- gas-phase dissociative electron attachment e⁻ + SiHEt3 → SiHEt2 + C2H5⁻: CCSD(T)//ωB97X-D3(BJ) (remark: not checked against measurements) thermochemical threshold energy at 0 K 3.94 eV
- gas-phase dissociative ionization e⁻ + Ru(Me-amd)(CO)2 → Ru(CO)2⁺ + Me-amd + 2 e⁻, Me-amd: N,N'-dimethylacetamidinato: r2SCAN-D4//ωB97X-D3(BJ) (remark: not checked against measurements) thermochemical threshold energy at 0 K 11.51 eV
- gas-phase dissociative electron attachment e⁻ + Si(nPr)F3 → Si(nPr)F2⁻ + F: ωB97M-V//ωB97X-D3(BJ) (remark: not checked against measurements) thermochemical threshold energy at 0 K 5.31 eV
- gas-phase dissociative electron attachment e⁻ + GaMe2(AsH3) → GaMe(AsH3)⁻ + CH3: CCSD(T)//ωB97X-D3(BJ) (remark: not checked against measurements) thermochemical threshold energy at 0 K 1.48 eV
- the gas-phase dissociative electron attachment e⁻ + TaCl3(OMe) → TaCl3⁻ + OCH3: r2SCAN-D4//ωB97X-D3(BJ) (remark: not checked against measurements; a ground state's spin is unsure) thermochemical threshold energy at 0 K 3.14 eV
- the gas-phase ion-pair formation e⁻ + InF(NH2)2 → In(NH2)2⁺ + F⁻ + e⁻: r2SCAN-D4//ωB97X-D3(BJ) (remark: not checked against measurements) thermochemical threshold energy at 0 K 8.28 eV
- gas-phase ion-pair formation e⁻ + SbHMe2 → SbHMe⁺ + CH3⁻ + e⁻: ωB97M-V//ωB97X-D3(BJ) (remark: not checked against measurements) thermochemical threshold energy at 0 K 10.39 eV
- the gas-phase dissociative electron attachment e⁻ + LaHEt2 → LaEt2 + H⁻: CCSD(T)//ωB97X-D3(BJ) (remark: not checked against measurements) thermochemical threshold energy at 0 K 2.24 eV